At the r2SCAN+rVV10 shifted to the HSE06 gap level, CsMgSbCl6 [P312, No. 149] shows a refractive index at 589 nm (across c) of 1.87 and a refractive index at 589 nm (along c) of 1.84.

At the r2SCAN+rVV10 shifted to the HSE06 gap level, In2SiTe [I-42d] shows a refractive index at 589 nm (across c) of 4.42 and a refractive index at 589 nm (along c) of 4.52.

At the r2SCAN shifted to the HSE06 gap level, LiBaSF [P4/nmm, No. 129] shows a refractive index at 589 nm (across c) of 1.97 and a refractive index at 589 nm (along c) of 1.94.

According to r2SCAN shifted to the HSE06 gap, NaLaRu2O8 [P1, No. 1] has a refractive index at 589 nm (at 20° from b) of 2.50, a refractive index at 589 nm (at 39° from c) of 2.56 and a refractive index at 589 nm (at 18° from a) of 2.68.

At the r2SCAN+U shifted to the HSE06 gap level, Li4UF8 [Pnma, No. 62] shows a refractive index at 589 nm (along a) of 1.51, a refractive index at 589 nm (along b) of 1.52 and a refractive index at 589 nm (along c) of 1.50.

According to r2SCAN+U shifted to the HSE06 gap, CoSb(PO4)2 [P-1, No. 2] has a refractive index at 589 nm (at 38° from a) of 1.79, a refractive index at 589 nm (at 13° from c) of 1.84 and a refractive index at 589 nm (at 43° from b) of 1.84.

At the r2SCAN shifted to the HSE06 gap level, Pr2Mn2O3Se2 [I4/mmm, No. 139] shows a refractive index at 589 nm (across c) of 2.53 and a refractive index at 589 nm (along c) of 2.40.

According to r2SCAN+U shifted to the HSE06 gap, Ca2HfMoO6 [P21/c, No. 14] has a refractive index at 589 nm (along c) of 2.26, a refractive index at 589 nm (perpendicular to the bc plane) of 2.24 and a refractive index at 589 nm (along b) of 2.27.

At the r2SCAN shifted to the HSE06 gap level, ScAlCr2S6 [R3] shows a refractive index at 589 nm (across c) of 3.67 and a refractive index at 589 nm (along c) of 3.69.

At the r2SCAN+rVV10 shifted to the HSE06 gap level, NaLiPbCl4 [Imma, No. 74] shows a refractive index at 589 nm (along a) of 1.86, a refractive index at 589 nm (along b) of 1.86 and a refractive index at 589 nm (along c) of 1.88.

According to r2SCAN+rVV10 shifted to the HSE06 gap, Cs4AgAuAs2 [C2/m, No. 12] has a refractive index at 589 nm (along b) of 2.61, a refractive index at 589 nm (at 44° from c) of 3.47 and a refractive index at 589 nm (at 44° from a) of 3.96.

At the r2SCAN shifted to the HSE06 gap with spin–orbit coupling level, FrPaB2O6 [Pmn21, No. 31] shows a refractive index at 589 nm (along a) of 1.70, a refractive index at 589 nm (along b) of 1.72 and a refractive index at 589 nm (along c) of 1.73.

At the r2SCAN+rVV10 shifted to the HSE06 gap level, Pd2AuBr6 [C2/m, No. 12] shows a refractive index at 589 nm (perpendicular to the ab plane) of 2.35, a refractive index at 589 nm (along a) of 2.82 and a refractive index at 589 nm (along b) of 3.14.

At the r2SCAN+rVV10 shifted to the HSE06 gap level, C11H19NO6 [P-1, No. 2] shows a refractive index at 589 nm (at 8° from a) of 1.56, a refractive index at 589 nm (at 37° from b) of 1.62 and a refractive index at 589 nm (at 35° from c) of 1.63.

According to r2SCAN+U shifted to the HSE06 gap, BaLaFeO4 [I4mm, No. 107] has a refractive index at 589 nm (across c) of 2.20 and a refractive index at 589 nm (along c) of 2.24.

At the r2SCAN+rVV10 shifted to the HSE06 gap level, Pb2SnS4 [Cmmm, No. 65] shows a refractive index at 589 nm (along a) of 3.48, a refractive index at 589 nm (along b) of 3.26 and a refractive index at 589 nm (along c) of 3.23.

According to r2SCAN shifted to the HSE06 gap, Ba7Ag(BO3)6 [P-1, No. 2] has a refractive index at 589 nm (at 29° from c) of 1.47, a refractive index at 589 nm (at 16° from a) of 1.97 and a refractive index at 589 nm (nearly perpendicular to the ac plane) of 2.43.

At the r2SCAN shifted to the HSE06 gap level, RbLaGe(CN2)4 [I-4, No. 82] shows a refractive index at 589 nm (across c) of 1.91 and a refractive index at 589 nm (along c) of 1.66.

At the r2SCAN+rVV10 shifted to the HSE06 gap level, K2SbCl5 [P21/c] shows a refractive index at 589 nm (at 52° from a) of 1.88, a refractive index at 589 nm (along b) of 1.90 and a refractive index at 589 nm (at 32° from c) of 1.97.

At the r2SCAN+U+rVV10 shifted to the HSE06 gap level, FeWO4Cl [P4/nmm, No. 129] shows a refractive index at 589 nm (across c) of 2.05 and a refractive index at 589 nm (along c) of 2.14.

According to r2SCAN+rVV10 shifted to the HSE06 gap, GeO2N [P2/m, No. 10] has a refractive index at 589 nm (along b) of 1.67, a refractive index at 589 nm (at 20° from a) of 1.68 and a refractive index at 589 nm (at 29° from c) of 1.77.

According to r2SCAN shifted to the HSE06 gap, Rb3NpGe2O8 [C2/m, No. 12] has a refractive index at 589 nm (along c) of 1.77, a refractive index at 589 nm (along b) of 1.78 and a refractive index at 589 nm (perpendicular to the bc plane) of 1.84.

At the r2SCAN shifted to the HSE06 gap level, Nd2W2O9 [P21/c, No. 14] shows a refractive index at 589 nm (at 45° from c) of 2.15, a refractive index at 589 nm (along b) of 2.20 and a refractive index at 589 nm (at 27° from a) of 2.28.

At the r2SCAN+rVV10 shifted to the HSE06 gap level, CoTa2S6 [C2/m, No. 12] shows a refractive index at 589 nm (at 17° from b) of 2.75, a refractive index at 589 nm (at 11° from a) of 3.21 and a refractive index at 589 nm (at 40° from c) of 3.69.

According to r2SCAN shifted to the HSE06 gap, FrRa2Nb3O10 [P4/mmm, No. 123] has a refractive index at 589 nm (across c) of 2.16 and a refractive index at 589 nm (along c) of 2.15.

According to r2SCAN shifted to the HSE06 gap with spin–orbit coupling, K2TlCdCl5 [Immm, No. 71] has a refractive index at 589 nm (along a) of 1.78, a refractive index at 589 nm (along b) of 1.77 and a refractive index at 589 nm (along c) of 1.75.

According to r2SCAN+rVV10 shifted to the HSE06 gap, RbSrSbS4 [P21/m, No. 11] has a refractive index at 589 nm (at 33° from c) of 2.14, a refractive index at 589 nm (along b) of 2.19 and a refractive index at 589 nm (at 15° from a) of 2.20.

At the r2SCAN shifted to the HSE06 gap with spin–orbit coupling level, Ag2Bi2O2SeS [P4mm] shows a refractive index at 589 nm (across c) of 4.05 and a refractive index at 589 nm (along c) of 3.97.

According to r2SCAN+rVV10 shifted to the HSE06 gap, S [C2221] has a refractive index at 589 nm (along a) of 2.43, a refractive index at 589 nm (along b) of 2.29 and a refractive index at 589 nm (along c) of 2.98. Experimentally, S (Fddd) has a refractive index of 2.038 (native sulphur).

According to r2SCAN+U shifted to the HSE06 gap, BaGdNiFeO5 [P4mm] has a refractive index at 589 nm (across c) of 2.24 and a refractive index at 589 nm (along c) of 2.23.

According to r2SCAN shifted to the HSE06 gap, Hf2ZrNi4Sb4 [I-42m] has a refractive index at 589 nm (across c) of 5.23 and a refractive index at 589 nm (along c) of 5.38.

At the r2SCAN+rVV10 shifted to the HSE06 gap level, Rb3Nb2AsSe11 [Cc, No. 9] shows a refractive index at 589 nm (along b) of 2.99, a refractive index at 589 nm (at 39° from c) of 3.17 and a refractive index at 589 nm (at 29° from a) of 3.63.